rock-salt SnTe (-3% (001) biaxial strain) was studied in PBE, where its wavenumber of the lowest-lying optical phonon at the Brillouin zone centre (negative if imaginary) equals -27.64 cm⁻¹.